Pca2₁ Hf₀.₅Zr₀.₅O₂ with Ge on 6.25% and Ti on 6.25% of the cation sites, cell and ions relaxed to zero stress, single Hf₁₄Zr₁₄Ge₂Ti₂O₆₄ SQS cell, single-domain state, 1 along the long axis, 3 along P measured from the fluorite phase / DFT (PBEsol) (remark: not checked against measurements; uncertain, as one strain is very soft) / piezoelectric coefficient d31: -9.6 pm/V / piezoelectric coefficient d32: -2.4 pm/V / piezoelectric coefficient d15: -8.2 pm/V / piezoelectric coefficient d24: 11.6 pm/V
gaseous SnMe3Cl, name: chlorotrimethyltin / ωB97M-V//ωB97X-D3(BJ) / energy of the relaxed cation relative to the cation at the neutral geometry: -0.83 eV